DFT results

At the r²SCAN level, hexagonal TiCuAu [P6/mmm] shows an energy of formation of -0.17 eV per atom.

According to HSE, tetragonal Ag4SnSb [P4mm] has an energy of formation of 0.03 eV per atom.

According to r2SCAN+D3(BJ), triclinic Sb2S7 [P-1] has an energy of formation of -0.10 eV per atom.

According to r²SCAN, orthorhombic Cd3SiO [Imma] has an energy of formation of -0.17 eV per atom.

At the r²SCAN level, trigonal HfZrTiO6 [P3m1] shows an energy of formation of -3.55 eV per atom.

According to OFR2, rhombohedral CsCrSe2 [R-3m] has an energy of formation of -0.93 eV per atom.

At the MACE-MPA-0 (machine-learned potential) level, monoclinic In4STe5 [C2/m] shows an energy of formation of -0.27 eV per atom.

At the MACE-MPA-0 (machine-learned potential) level, tetragonal FePbGe [P42/mcm] shows an energy of formation of 0.30 eV per atom.

At the LDA level, LuOs2Ge2 [I4/mmm] shows an energy of formation of -0.33 eV per atom.

According to HSE, tetragonal CsKTl2Pb2 [P4mm] (remark: doubtful: it includes the strain energy of another functional's geometry) has an energy of formation of -0.16 eV per atom.

In the lab, TaC (Fm-3m) shows a formation enthalpy of -143.09 kJ/mol (298 K). At the LAK level, zincblende TaC shows an energy of formation of -0.25 eV per atom.

At the WC level, cubic ZrTiCo2 [Fm-3m] (remark: doubtful: it includes the strain energy of another functional's geometry) shows an energy of formation of -0.32 eV per atom.

According to PET-MAD-S 1.6 (machine-learned potential), YHfSb [P4/nmm] has an energy of formation of -0.87 eV per atom.

At the r²SCAN level, Sr12Ag2AlIn [Cmmm] shows an energy of formation of -0.15 eV per atom.

According to OFR2, tetragonal IrCo2Ni [I4/mmm] (remark: doubtful: it includes the strain energy of another functional's geometry) has an energy of formation of 0.06 eV per atom.

According to HSE, trigonal C9Si7 [P3m1] (remark: doubtful: it includes the strain energy of another functional's geometry) has an energy of formation of 0.53 eV per atom.